LaInTe2 (R3m), -2% strain applied along the [11-20] axis
functional: HSE
calculated band gap: 0.83 eV

CaAuAs (P-6m2)
functional: mBEEF
formation energy: -1.02 eV/atom

delafossite YCuO2 (R-3m), +1% strain applied along the [11-20] axis
functional: GGA-PBEsol
volume: 15.1 Å³/atom

BaHSBr (P63mc)
functional: PET-OMAD-S (machine-learned potential)
volume: 28.6 Å³/atom